Calculated properties

β′-As₂Te₃ by r²SCAN + SOC (remark: The undoped crystal's own electrons and holes change the coefficient by 10 μV/K or more up to 10¹⁹ per cm³ at 600 K and up to 10²⁰ at 900 K, and the second set's often at heavier doping and lower temperature too. Those values, of which some even have their sign reversed, hang on the gap, and on giving electrons and holes the same relaxation time. r2SCAN usually makes a gap too narrow. In the DFT code and without spin-orbit coupling, HSE06 gives these bands a gap of 0.62 eV) -> Seebeck coefficient along the maximum-conductivity direction at zero doping and T = 300 K -89 μV K⁻¹, Seebeck coefficient along the maximum-conductivity direction at zero doping and T = 600 K -35 μV K⁻¹, Seebeck coefficient along the maximum-conductivity direction at zero doping and T = 900 K -9 μV K⁻¹, Seebeck coefficient S of the undoped material at 300 K along the axis of second-highest conductivity -306 μV K⁻¹, Seebeck coefficient S of the undoped material at 600 K along the axis of second-highest conductivity -136 μV K⁻¹, Seebeck coefficient S of the undoped material at 900 K along the axis of second-highest conductivity -74 μV K⁻¹
TbOCl (P4/nmm) by r2SCAN -> √⟨u²⟩ per Cartesian component for Tb at 0 K 0.031 Å, √⟨u²⟩ per Cartesian component for O at 0 K 0.052 Å, √⟨u²⟩ per Cartesian component for Cl at 0 K 0.057 Å
CaMgSn (Pnma), holes by r²SCAN + SOC (remark: The undoped crystal's own electrons and holes change the coefficient by 10 μV/K or more up to 10²⁰ per cm³ at 300 K, up to 10²⁰ at 600 K and up to 10²⁰ at 900 K, and the second set's often at heavier doping and lower temperature too. Those values, of which some even have their sign reversed, hang on the overlap, and on giving electrons and holes the same relaxation time. r2SCAN can close a real gap. HSE06 gives these bands no gap) -> peak thermoelectric power factor per relaxation time at 300 K 2.8 ×10¹⁰ W/(m K² s), peak thermoelectric power factor per relaxation time at 600 K 10 ×10¹⁰ W/(m K² s), peak thermoelectric power factor per relaxation time at 900 K 21 ×10¹⁰ W/(m K² s)
6H-perovskite CaBa₃Sb₂O₉, free carriers (electrons) by r²SCAN + SOC -> thermoelectric power at 900 K and a carrier density of 1e+18 cm⁻³ -538 μV K⁻¹, thermoelectric power at 900 K and a carrier density of 1e+19 cm⁻³ -342 μV K⁻¹, thermoelectric power at 900 K and a carrier density of 1e+20 cm⁻³ -158 μV K⁻¹
ordered CdTe₀.₅Se₀.₅ (P-4m2) by r²SCAN+rVV10 -> vibrational free energy at 50 K 19 meV/atom, vibrational free energy at 100 K 11 meV/atom, vibrational free energy at 200 K -19 meV/atom, vibrational free energy at 298 K -61 meV/atom, vibrational free energy at 600 K -233 meV/atom, vibrational free energy at 1000 K -521 meV/atom
AgCsO (I4/mmm), at 300 K by r²SCAN+rVV10 -> force from third-order IFCs as % of that from second-order IFCs at classical thermal displacements 25, four-phonon scattering as a percentage of all scattering of heat-carrying phonons 10, coherence contribution to lattice thermal conductivity in percent 9
Hf3O3N2 (Cm) by r2SCAN -> static dielectric constant 17
CoGe (Pnma), at 600 K by r2SCAN -> heat-carrier mean free path (median) 14 nm, median velocity of the phonons responsible for heat conduction 2.9 km/s, median lifetime of heat-carrying phonons 4.4 ps
PSe (C2/m) by r²SCAN+rVV10 -> mean on-site force constant Φii of P 187 N/m, mean on-site force constant Φii of Se 133 N/m
InSr (Fdd2), hole transport by r²SCAN + SOC (remark: The undoped crystal's own electrons and holes change the coefficient by 10 μV/K or more up to 10²⁰ per cm³ at 300 K, up to 10²¹ at 600 K and up to 10²¹ at 900 K, and the second set's often at heavier doping and lower temperature too. Those values, of which some even have their sign reversed, hang on the overlap, and on giving electrons and holes the same relaxation time. r2SCAN can close a real gap. HSE06 gives these bands no gap) -> thermoelectric power at 600 K and a carrier density of 1e+18 cm⁻³ -65 μV K⁻¹, thermoelectric power at 600 K and a carrier density of 1e+19 cm⁻³ -64 μV K⁻¹, thermoelectric power at 600 K and a carrier density of 1e+20 cm⁻³ -50 μV K⁻¹, thermoelectric power at 600 K and a carrier density of 1e+21 cm⁻³ 59 μV K⁻¹
Pd₃ZnO₆ (Cmmm) by r2SCAN -> highest LO frequency of the IR-active modes 734 cm^-1
PtLi₈O₆ (R-3) by r2SCAN -> distance to the convex hull 0.0 meV/atom, crystal binding energy relative to isolated atoms 4.15 eV atom⁻¹, mass per unit volume 4.59 g/cm3, DFT+SOC formation energy -1.802 eV atom⁻¹